Computed values

Crystal & Symmetry & System & Theory & Result \\
\hline
rhombohedral copper scandium oxide & - & temperature: 300 & r²SCAN & four-phonon contribution to the total scattering rate of heat-carrying phonons at 300 K (BTE, r2SCAN) 17.0 %; Λ at κ_cum/κL = 0.5 (r2SCAN phonon BTE, 300 K) 76.2 nm \\
BiAl₃Ga₂Sb₃As & P1 & - & r²SCAN & enthalpy of formation -0.25 eV/atom \\
Zr₄ScB₄C₃ & P3m1 & - & r²SCAN & ρ 5.80 g/cm³; decomposition energy ΔEd (compound minus competing phases) 63 meV per atom; energy of cohesion 7.13 eV/atom; N(EF) 0.23 per eV per atom \\
gallium(II) oxide & Amm2 & - & r²SCAN & computed bandgap energy 2.24 eV \\